{"formula": "crystalline CuW electrode on a-ZrO₂, with 4.5 O/nm² at the interface", "xc": "r2SCAN with HSE06 band edges", "remark": "a learned potential made the glass; doubtful", "hole barrier height [eV]": 3.465}
{"formula": "crystalline HfMo electrode on a-HfO₂, with 4.5 O/nm² at the interface", "xc": "r2SCAN with HSE06 band edges", "remark": "a learned potential made the glass; doubtful", "hole barrier height [eV]": 4.27}